crystal, symmetry, theory, remark, enthalpy of mixing ΔH_mix from the Cmcm end members BaLaCuS3 and SrLaCuS3 [meV/atom]
BaSrLa2Cu2S6, "Amm2, #38", HSE06, doubtful: it includes the strain energy of another functional's geometry, 3.662